Relaxed structures from a DFT study of a neutral N atom on Si's site in clean Si(001)-2×1, strained by −1.5% in its plane

They can include metastable forms and reference structures, such as a clean host or a free molecule. Learned potentials proposed many of the starting structures, and made any amorphous part.

A slab (H32NSi223, net moment 1 μB), relaxed in r2SCAN+rVV10 with the first 64 atoms held:
256
Lattice="15.1441 0 0 0 15.1441 0 0 0 32.5" pbc="T T F"
H 1.122 1.893 6
H 2.664 1.893 6
H 4.908 1.893 6
H 6.45 1.893 6
H 8.694 1.893 6
H 10.236 1.893 6
H 12.48 1.893 6
H 14.022 1.893 6
H 1.122 5.679 6
H 2.664 5.679 6
H 4.908 5.679 6
H 6.45 5.679 6
H 8.694 5.679 6
H 10.236 5.679 6
H 12.48 5.679 6
H 14.022 5.679 6
H 1.122 9.465 6
H 2.664 9.465 6
H 4.908 9.465 6
H 6.45 9.465 6
H 8.694 9.465 6
H 10.236 9.465 6
H 12.48 9.465 6
H 14.022 9.465 6
H 1.122 13.251 6
H 2.664 13.251 6
H 4.908 13.251 6
H 6.45 13.251 6
H 8.694 13.251 6
H 10.236 13.251 6
H 12.48 13.251 6
H 14.022 13.251 6
Si 0 1.893 6.98
Si 3.786 1.893 6.98
Si 7.572 1.893 6.98
Si 11.358 1.893 6.98
Si 0 5.679 6.98
Si 3.786 5.679 6.98
Si 7.572 5.679 6.98
Si 11.358 5.679 6.98
Si 0 9.465 6.98
Si 3.786 9.465 6.98
Si 7.572 9.465 6.98
Si 11.358 9.465 6.98
Si 0 13.251 6.98
Si 3.786 13.251 6.98
Si 7.572 13.251 6.98
Si 11.358 13.251 6.98
Si 0 0 8.354
Si 3.786 0 8.354
Si 7.572 0 8.354
Si 11.358 0 8.354
Si 0 3.786 8.354
Si 3.786 3.786 8.354
Si 7.572 3.786 8.354
Si 11.358 3.786 8.354
Si 0 7.572 8.354
Si 3.786 7.572 8.354
Si 7.572 7.572 8.354
Si 11.358 7.572 8.354
Si 0 11.358 8.354
Si 3.786 11.358 8.354
Si 7.572 11.358 8.354
Si 11.358 11.358 8.354
Si 1.893 0 9.72
Si 5.679 0 9.729
Si 9.465 0 9.721
Si 13.251 0 9.729
Si 1.893 3.786 9.722
Si 5.679 3.786 9.73
Si 9.465 3.786 9.723
Si 13.251 3.785 9.731
Si 1.893 7.572 9.722
Si 5.679 7.572 9.731
Si 9.465 7.572 9.723
Si 13.252 7.572 9.731
Si 1.893 11.358 9.722
Si 5.679 11.359 9.73
Si 9.465 11.359 9.723
Si 13.251 11.359 9.731
Si 1.894 1.891 11.089
Si 5.678 1.892 11.107
Si 9.465 1.892 11.092
Si 13.252 1.89 11.107
Si 1.893 5.678 11.092
Si 5.678 5.678 11.107
Si 9.465 5.678 11.093
Si 13.252 5.678 11.107
Si 1.893 9.466 11.092
Si 5.678 9.466 11.107
Si 9.465 9.466 11.093
Si 13.252 9.466 11.107
Si 1.894 13.253 11.089
Si 5.678 13.253 11.107
Si 9.465 13.252 11.092
Si 13.252 13.254 11.107
Si 0.012 1.887 12.472
Si 3.776 1.891 12.473
Si 7.579 1.89 12.473
Si 11.35 1.891 12.473
Si 0.009 5.677 12.475
Si 3.776 5.678 12.475
Si 7.58 5.678 12.474
Si 11.35 5.678 12.473
Si 0.009 9.467 12.475
Si 3.776 9.467 12.475
Si 7.579 9.466 12.474
Si 11.35 9.467 12.473
Si 0.012 13.256 12.472
Si 3.776 13.254 12.473
Si 7.58 13.254 12.473
Si 11.35 13.254 12.473
Si 0.019 3.778 13.844
Si 3.773 3.782 13.846
Si 7.588 3.782 13.845
Si 11.35 3.783 13.846
Si 0.012 7.572 13.847
Si 3.766 7.572 13.848
Si 7.58 7.572 13.847
Si 11.341 7.572 13.845
Si 0.019 11.365 13.844
Si 3.773 11.363 13.846
Si 7.588 11.361 13.845
Si 11.35 11.362 13.846
Si 0.019 0 13.855
Si 3.766 0 13.851
Si 7.58 0 13.852
Si 11.342 0 13.851
Si 5.67 0 15.198
Si 13.252 0 15.194
Si 1.895 3.777 15.25
Si 5.68 3.779 15.191
Si 9.469 3.78 15.245
Si 13.26 3.776 15.19
Si 5.672 7.572 15.194
Si 9.46 7.572 15.245
Si 13.248 7.572 15.192
Si 1.895 11.367 15.25
Si 5.68 11.365 15.19
Si 9.469 11.364 15.245
Si 13.26 11.368 15.19
Si 1.895 0 15.269
Si 9.46 0 15.253
Si 1.888 7.572 15.253
Si 5.673 5.672 16.549
Si 13.258 5.671 16.545
Si 5.673 9.472 16.549
Si 13.258 9.473 16.546
Si 5.675 1.891 16.563
Si 9.464 1.892 16.639
Si 13.255 1.887 16.563
Si 1.888 5.67 16.63
Si 9.463 5.674 16.624
Si 1.888 9.474 16.63
Si 9.463 9.47 16.623
Si 5.675 13.253 16.563
Si 9.465 13.252 16.639
Si 13.255 13.257 16.562
Si 1.9 1.896 16.656
Si 1.899 13.248 16.656
Si 11.403 5.663 17.947
Si 11.403 9.48 17.947
Si 3.836 1.901 17.997
Si 7.528 1.889 17.973
Si 11.4 1.881 17.973
Si 15.103 1.892 17.984
Si 3.819 5.668 17.962
Si 7.528 5.669 17.954
Si 15.103 5.673 17.97
Si 3.819 9.475 17.962
Si 7.528 9.476 17.954
Si 15.103 9.471 17.97
Si 3.836 13.243 17.997
Si 7.528 13.256 17.973
Si 11.4 13.262 17.973
Si 15.103 13.252 17.984
Si 7.486 3.784 19.343
Si 11.4 3.776 19.336
Si 3.844 7.572 19.31
Si 7.522 7.572 19.303
Si 11.46 7.572 19.285
Si 15.112 7.572 19.337
Si 7.486 11.361 19.343
Si 11.401 11.367 19.336
Si 3.875 0 19.366
Si 7.536 0 19.356
Si 11.427 -0.001 19.368
Si 15.101 0 19.363
Si 3.842 3.801 19.375
Si 15.06 3.788 19.357
Si 3.842 11.343 19.375
Si 15.06 11.357 19.358
Si 9.507 7.572 20.5
Si 1.919 0 20.611
Si 9.478 0 20.634
Si 9.441 3.743 20.582
Si 1.869 3.789 20.608
Si 1.919 7.572 20.599
Si 1.869 11.356 20.608
Si 9.441 11.401 20.582
Si 13.212 3.788 20.844
Si 5.677 7.572 20.775
Si 13.272 7.573 20.802
Si 13.212 11.357 20.844
Si 5.718 0 20.855
Si 13.269 0 20.854
Si 5.68 3.817 20.874
Si 5.68 11.327 20.873
Si 9.448 5.677 21.827
Si 9.448 9.466 21.826
Si 1.889 1.895 21.959
Si 9.447 1.892 21.992
Si 1.893 5.682 21.958
Si 1.893 9.462 21.956
Si 1.889 13.249 21.96
Si 9.447 13.251 21.992
Si 13.243 5.704 22.237
Si 13.242 9.441 22.237
Si 5.684 1.906 22.265
Si 13.233 1.898 22.271
Si 5.708 5.753 22.266
Si 5.708 9.391 22.265
Si 5.684 13.239 22.265
Si 13.233 13.246 22.271
Si 11.189 5.73 23.419
Si 7.786 5.936 23.422
Si 7.786 9.208 23.422
Si 11.188 9.416 23.419
Si 3.681 1.786 23.512
Si 11.237 1.779 23.548
Si 0.098 2.006 23.514
Si 0.093 5.569 23.507
Si 3.691 5.809 23.513
Si 3.691 9.337 23.511
Si 0.094 9.572 23.505
Si 0.098 13.135 23.516
Si 3.681 13.361 23.513
Si 11.237 13.366 23.548
Si 7.659 2.071 23.553
Si 7.659 13.071 23.553
N 8.33 7.572 23.999
Si 2.804 3.799 24.248
Si 2.804 11.348 24.248
Si 8.521 -0.001 24.314
Si 10.314 3.778 24.256
Si 0.982 7.57 24.254
Si 10.312 11.368 24.256
Si 0.987 15.143 24.256
Si 10.069 7.573 24.419
Si 8.122 4.02 24.897
Si 8.12 11.123 24.898
Si 3.2 0.001 25.007
Si 10.741 0 25.024
Si 0.588 3.792 25.003
Si 3.186 7.574 25.019
Si 0.589 11.349 25.003

A slab (H32NSi223, net moment 1 μB), relaxed in r2SCAN+rVV10 with the first 64 atoms held:
256
Lattice="15.1441 0 0 0 15.1441 0 0 0 32.5" pbc="T T F"
H 1.122 1.893 6
H 2.664 1.893 6
H 4.908 1.893 6
H 6.45 1.893 6
H 8.694 1.893 6
H 10.236 1.893 6
H 12.48 1.893 6
H 14.022 1.893 6
H 1.122 5.679 6
H 2.664 5.679 6
H 4.908 5.679 6
H 6.45 5.679 6
H 8.694 5.679 6
H 10.236 5.679 6
H 12.48 5.679 6
H 14.022 5.679 6
H 1.122 9.465 6
H 2.664 9.465 6
H 4.908 9.465 6
H 6.45 9.465 6
H 8.694 9.465 6
H 10.236 9.465 6
H 12.48 9.465 6
H 14.022 9.465 6
H 1.122 13.251 6
H 2.664 13.251 6
H 4.908 13.251 6
H 6.45 13.251 6
H 8.694 13.251 6
H 10.236 13.251 6
H 12.48 13.251 6
H 14.022 13.251 6
Si 0 1.893 6.98
Si 3.786 1.893 6.98
Si 7.572 1.893 6.98
Si 11.358 1.893 6.98
Si 0 5.679 6.98
Si 3.786 5.679 6.98
Si 7.572 5.679 6.98
Si 11.358 5.679 6.98
Si 0 9.465 6.98
Si 3.786 9.465 6.98
Si 7.572 9.465 6.98
Si 11.358 9.465 6.98
Si 0 13.251 6.98
Si 3.786 13.251 6.98
Si 7.572 13.251 6.98
Si 11.358 13.251 6.98
Si 0 0 8.354
Si 3.786 0 8.354
Si 7.572 0 8.354
Si 11.358 0 8.354
Si 0 3.786 8.354
Si 3.786 3.786 8.354
Si 7.572 3.786 8.354
Si 11.358 3.786 8.354
Si 0 7.572 8.354
Si 3.786 7.572 8.354
Si 7.572 7.572 8.354
Si 11.358 7.572 8.354
Si 0 11.358 8.354
Si 3.786 11.358 8.354
Si 7.572 11.358 8.354
Si 11.358 11.358 8.354
Si 1.893 0 9.721
Si 5.679 0 9.73
Si 9.465 0 9.722
Si 13.251 0 9.729
Si 1.893 3.786 9.721
Si 5.679 3.785 9.73
Si 9.465 3.785 9.722
Si 13.252 3.785 9.731
Si 1.893 7.572 9.722
Si 5.679 7.572 9.73
Si 9.465 7.572 9.723
Si 13.251 7.572 9.73
Si 1.893 11.358 9.721
Si 5.679 11.359 9.73
Si 9.465 11.359 9.722
Si 13.252 11.359 9.731
Si 1.893 1.893 11.09
Si 5.678 1.892 11.107
Si 9.465 1.892 11.093
Si 13.252 1.891 11.107
Si 1.892 5.678 11.091
Si 5.678 5.678 11.107
Si 9.465 5.678 11.092
Si 13.252 5.678 11.107
Si 1.892 9.466 11.091
Si 5.678 9.466 11.107
Si 9.465 9.466 11.092
Si 13.252 9.466 11.107
Si 1.893 13.251 11.09
Si 5.678 13.252 11.107
Si 9.465 13.252 11.093
Si 13.253 13.253 11.107
Si 0.011 1.89 12.473
Si 3.775 1.892 12.473
Si 7.58 1.891 12.473
Si 11.351 1.891 12.473
Si 0.009 5.677 12.474
Si 3.776 5.678 12.473
Si 7.58 5.677 12.473
Si 11.351 5.678 12.473
Si 0.01 9.467 12.474
Si 3.776 9.467 12.473
Si 7.58 9.466 12.473
Si 11.351 9.466 12.473
Si 0.011 13.254 12.473
Si 3.775 13.253 12.473
Si 7.58 13.253 12.473
Si 11.351 13.254 12.473
Si 3.769 0 13.849
Si 0.011 3.781 13.847
Si 3.766 3.784 13.847
Si 7.581 3.783 13.847
Si 11.343 3.784 13.846
Si 0.019 7.572 13.846
Si 3.772 7.572 13.845
Si 7.589 7.572 13.845
Si 11.351 7.572 13.846
Si 0.011 11.362 13.847
Si 3.766 11.361 13.847
Si 7.581 11.36 13.847
Si 11.343 11.361 13.846
Si 0.026 0 13.853
Si 7.589 0 13.85
Si 11.35 0 13.851
Si 5.676 0 15.191
Si 13.262 0 15.194
Si 5.672 3.781 15.192
Si 9.461 3.781 15.245
Si 13.249 3.78 15.193
Si 5.681 7.572 15.187
Si 9.471 7.572 15.245
Si 13.258 7.572 15.193
Si 5.672 11.363 15.192
Si 9.461 11.363 15.245
Si 13.249 11.363 15.193
Si 1.901 0 15.268
Si 9.47 0 15.252
Si 1.888 3.781 15.252
Si 1.896 7.572 15.252
Si 1.887 11.364 15.252
Si 5.673 5.678 16.548
Si 5.673 9.466 16.547
Si 5.672 1.889 16.558
Si 9.466 1.893 16.638
Si 13.258 1.889 16.56
Si 1.887 5.675 16.633
Si 9.467 5.675 16.625
Si 13.257 5.675 16.552
Si 1.887 9.47 16.633
Si 9.467 9.469 16.625
Si 13.257 9.469 16.552
Si 5.672 13.256 16.558
Si 9.466 13.251 16.638
Si 13.258 13.255 16.56
Si 1.898 1.898 16.654
Si 1.898 13.246 16.654
Si 3.835 1.899 17.993
Si 7.526 1.883 17.966
Si 11.404 1.884 17.97
Si 15.104 1.897 17.985
Si 3.82 5.672 17.963
Si 7.53 5.675 17.951
Si 11.402 5.669 17.957
Si 15.103 5.678 17.975
Si 3.821 9.471 17.963
Si 7.53 9.47 17.951
Si 11.402 9.474 17.957
Si 15.103 9.467 17.975
Si 3.835 13.245 17.993
Si 15.104 13.247 17.985
Si 7.526 13.262 17.966
Si 11.404 13.259 17.97
Si 7.522 3.782 19.324
Si 11.455 3.779 19.336
Si 3.796 7.572 19.319
Si 7.486 7.572 19.312
Si 11.408 7.572 19.311
Si 15.053 7.572 19.348
Si 7.522 11.362 19.324
Si 11.455 11.364 19.336
Si 3.834 0 19.365
Si 7.498 0 19.358
Si 11.391 -0.001 19.358
Si 15.062 0 19.355
Si 3.882 3.801 19.367
Si 15.102 3.793 19.362
Si 3.882 11.343 19.367
Si 15.102 11.351 19.363
Si 9.446 7.572 20.542
Si 1.869 0.001 20.609
Si 9.44 0 20.63
Si 9.486 3.732 20.551
Si 1.922 3.79 20.608
Si 1.857 7.573 20.603
Si 1.922 11.354 20.608
Si 9.486 11.412 20.55
Si 13.222 0 20.842
Si 5.631 7.572 20.78
Si 13.21 7.572 20.831
Si 5.667 0 20.854
Si 5.733 3.811 20.859
Si 13.271 3.799 20.858
Si 5.733 11.333 20.859
Si 13.271 11.344 20.858
Si 9.496 5.636 21.832
Si 9.496 9.507 21.832
Si 1.896 1.896 21.959
Si 9.463 1.897 21.968
Si 1.891 5.683 21.959
Si 1.891 9.462 21.961
Si 1.896 13.249 21.957
Si 9.462 13.246 21.968
Si 5.694 1.909 22.26
Si 13.248 1.895 22.258
Si 5.699 5.743 22.256
Si 13.214 5.704 22.275
Si 5.698 9.401 22.256
Si 13.214 9.439 22.277
Si 5.694 13.235 22.26
Si 13.248 13.249 22.258
Si 7.776 5.985 23.399
Si 7.776 9.158 23.398
Si 0.105 1.781 23.513
Si 7.69 1.881 23.523
Si 3.691 2.012 23.509
Si 11.249 2.015 23.514
Si 3.691 5.583 23.512
Si 11.162 5.615 23.483
Si 0.091 5.796 23.514
Si 0.09 9.345 23.516
Si 11.162 9.53 23.482
Si 3.691 9.563 23.513
Si 3.69 13.134 23.508
Si 11.249 13.132 23.513
Si 7.69 13.261 23.523
Si 0.106 13.36 23.512
N 8.377 7.572 23.995
Si 10.367 0.001 24.245
Si 0.991 3.791 24.25
Si 0.991 11.35 24.25
Si 2.813 0.001 24.252
Si 8.571 3.948 24.324
Si 2.78 7.573 24.263
Si 10.155 7.573 24.328
Si 8.57 11.195 24.324
Si 8.163 0 24.952
Si 3.207 3.794 25.002
Si 10.788 3.825 24.981
Si 0.573 7.57 25.02
Si 10.788 11.321 24.98
Si 3.207 11.352 25.002
Si 0.601 15.142 25.004

A slab (H32NSi223, net moment 1 μB), relaxed in r2SCAN+rVV10 with the first 64 atoms held:
256
Lattice="15.1441 0 0 0 15.1441 0 0 0 32.5" pbc="T T F"
H 1.122 1.893 6
H 2.664 1.893 6
H 4.908 1.893 6
H 6.45 1.893 6
H 8.694 1.893 6
H 10.236 1.893 6
H 12.48 1.893 6
H 14.022 1.893 6
H 1.122 5.679 6
H 2.664 5.679 6
H 4.908 5.679 6
H 6.45 5.679 6
H 8.694 5.679 6
H 10.236 5.679 6
H 12.48 5.679 6
H 14.022 5.679 6
H 1.122 9.465 6
H 2.664 9.465 6
H 4.908 9.465 6
H 6.45 9.465 6
H 8.694 9.465 6
H 10.236 9.465 6
H 12.48 9.465 6
H 14.022 9.465 6
H 1.122 13.251 6
H 2.664 13.251 6
H 4.908 13.251 6
H 6.45 13.251 6
H 8.694 13.251 6
H 10.236 13.251 6
H 12.48 13.251 6
H 14.022 13.251 6
Si 0 1.893 6.98
Si 3.786 1.893 6.98
Si 7.572 1.893 6.98
Si 11.358 1.893 6.98
Si 0 5.679 6.98
Si 3.786 5.679 6.98
Si 7.572 5.679 6.98
Si 11.358 5.679 6.98
Si 0 9.465 6.98
Si 3.786 9.465 6.98
Si 7.572 9.465 6.98
Si 11.358 9.465 6.98
Si 0 13.251 6.98
Si 3.786 13.251 6.98
Si 7.572 13.251 6.98
Si 11.358 13.251 6.98
Si 0 0 8.354
Si 3.786 0 8.354
Si 7.572 0 8.354
Si 11.358 0 8.354
Si 0 3.786 8.354
Si 3.786 3.786 8.354
Si 7.572 3.786 8.354
Si 11.358 3.786 8.354
Si 0 7.572 8.354
Si 3.786 7.572 8.354
Si 7.572 7.572 8.354
Si 11.358 7.572 8.354
Si 0 11.358 8.354
Si 3.786 11.358 8.354
Si 7.572 11.358 8.354
Si 11.358 11.358 8.354
Si 1.891 0 9.723
Si 5.679 -0.001 9.73
Si 9.466 -0.001 9.723
Si 13.252 -0.001 9.73
Si 1.892 3.787 9.723
Si 5.679 3.787 9.73
Si 9.466 3.787 9.722
Si 13.252 3.787 9.73
Si 1.892 7.573 9.723
Si 5.679 7.573 9.73
Si 9.465 7.572 9.722
Si 13.251 7.572 9.729
Si 1.892 11.358 9.722
Si 5.679 11.358 9.729
Si 9.466 11.358 9.722
Si 13.252 11.357 9.729
Si 1.89 1.894 11.093
Si 5.679 1.893 11.106
Si 9.467 1.893 11.091
Si 13.253 1.893 11.105
Si 1.89 5.681 11.093
Si 5.679 5.68 11.106
Si 9.467 5.68 11.093
Si 13.253 5.68 11.106
Si 1.89 9.466 11.093
Si 5.678 9.466 11.107
Si 9.467 9.466 11.091
Si 13.251 9.465 11.105
Si 1.887 13.249 11.094
Si 5.678 13.25 11.107
Si 9.468 13.25 11.094
Si 13.255 13.248 11.106
Si 0.007 1.894 12.477
Si 3.776 1.894 12.471
Si 7.582 1.892 12.47
Si 11.353 1.894 12.471
Si 0.007 5.681 12.478
Si 3.776 5.682 12.472
Si 7.581 5.68 12.472
Si 11.353 5.682 12.473
Si 0.005 9.466 12.476
Si 3.775 9.467 12.472
Si 7.582 9.466 12.471
Si 11.352 9.466 12.472
Si 0.006 13.243 12.484
Si 7.582 13.247 12.472
Si 11.357 13.25 12.473
Si 3.773 13.251 12.469
Si 3.771 -0.001 13.841
Si 11.357 0 13.844
Si 3.765 3.788 13.843
Si 7.583 3.785 13.843
Si 11.346 3.787 13.845
Si 3.775 7.575 13.847
Si 7.593 7.574 13.845
Si 11.354 7.575 13.848
Si 3.761 11.36 13.845
Si 7.583 11.355 13.849
Si 11.348 11.357 13.848
Si 0.012 15.142 13.849
Si 7.592 15.141 13.842
Si 0.007 3.788 13.853
Si 0.016 7.576 13.853
Si 0.003 11.348 13.865
Si 13.256 0.005 15.205
Si 5.673 3.787 15.185
Si 9.465 3.787 15.242
Si 13.244 3.792 15.204
Si 5.686 7.577 15.189
Si 9.474 7.577 15.245
Si 13.256 7.581 15.204
Si 5.667 11.358 15.186
Si 9.469 11.359 15.245
Si 13.238 11.353 15.218
Si 1.893 15.14 15.246
Si 5.681 15.138 15.179
Si 9.478 15.139 15.237
Si 1.889 3.787 15.25
Si 1.898 7.576 15.252
Si 1.888 11.343 15.26
Si 5.672 1.887 16.536
Si 5.684 5.682 16.545
Si 5.675 13.25 16.548
Si 1.885 1.889 16.629
Si 9.476 1.887 16.616
Si 13.253 1.901 16.572
Si 1.895 5.684 16.634
Si 9.472 5.682 16.624
Si 13.251 5.689 16.566
Si 5.673 9.47 16.553
Si 9.479 9.47 16.631
Si 13.247 9.459 16.592
Si 1.878 13.245 16.629
Si 9.471 13.252 16.63
Si 13.238 13.257 16.572
Si 1.909 9.453 16.66
Si 7.536 1.875 17.926
Si 7.538 9.491 17.943
Si 3.814 13.222 17.949
Si 3.82 1.87 17.951
Si 11.392 1.9 17.977
Si 15.109 1.907 17.987
Si 3.834 5.677 17.959
Si 7.54 5.684 17.952
Si 11.394 5.694 17.976
Si 15.11 5.688 17.973
Si 3.848 9.43 18.006
Si 11.385 9.461 18.009
Si 15.116 9.465 17.991
Si 7.535 13.25 17.952
Si 11.385 13.263 17.994
Si 15.094 13.261 17.977
Si 3.859 3.773 19.304
Si 7.55 3.763 19.285
Si 11.447 3.802 19.343
Si 7.502 7.602 19.298
Si 3.878 11.345 19.348
Si 7.546 11.37 19.337
Si 3.787 15.111 19.313
Si 7.473 15.141 19.318
Si 11.366 0.022 19.37
Si 15.034 0.011 19.356
Si 15.119 3.808 19.361
Si 3.877 7.524 19.394
Si 11.373 7.56 19.392
Si 15.086 7.567 19.364
Si 11.435 11.37 19.371
Si 15.111 11.371 19.353
Si 9.392 0.053 20.613
Si 1.944 3.791 20.604
Si 9.485 3.84 20.57
Si 1.902 7.54 20.62
Si 9.386 7.625 20.631
Si 1.928 11.354 20.601
Si 9.482 11.409 20.625
Si 1.846 15.124 20.594
Si 5.714 3.735 20.745
Si 13.279 3.812 20.837
Si 13.235 7.586 20.838
Si 5.726 11.335 20.826
Si 13.287 11.382 20.847
Si 5.616 15.08 20.775
Si 13.197 0.038 20.859
Si 5.754 7.517 20.871
Si 1.866 1.881 21.925
Si 9.279 5.718 21.945
Si 1.928 9.453 21.937
Si 9.402 1.97 21.959
Si 2.024 5.659 21.998
Si 9.476 9.52 21.98
Si 1.885 13.24 21.965
Si 9.439 13.313 21.97
Si 5.609 1.835 22.136
Si 6.042 5.545 22.202
Si 5.731 9.445 22.245
Si 5.676 13.227 22.243
Si 13.209 1.945 22.279
Si 13.235 5.702 22.251
Si 13.281 9.48 22.25
Si 13.241 13.282 22.262
N 7.74 5.272 22.857
Si 11.141 5.675 23.44
Si 0.097 1.809 23.501
Si 7.526 1.79 23.461
Si 3.663 1.959 23.454
Si 11.175 2.109 23.519
Si 3.946 5.519 23.525
Si 0.146 5.794 23.513
Si 0.15 9.352 23.492
Si 7.703 9.365 23.544
Si 3.723 9.547 23.474
Si 11.281 9.628 23.49
Si 3.687 13.102 23.514
Si 11.235 13.222 23.518
Si 0.094 13.374 23.53
Si 7.654 13.401 23.53
Si 8.331 3.916 23.813
Si 10.322 0.088 24.244
Si 1.045 3.8 24.24
Si 2.932 7.499 24.216
Si 1.009 11.366 24.247
Si 8.591 11.392 24.245
Si 2.789 15.106 24.239
Si 10.388 7.667 24.336
Si 10.433 3.942 24.89
Si 0.581 0.023 25.003
Si 8.107 0.079 25.002
Si 3.274 3.742 24.969
Si 8.163 7.517 24.988
Si 0.707 7.568 24.98
Si 3.225 11.313 24.998
Si 10.794 11.413 24.983
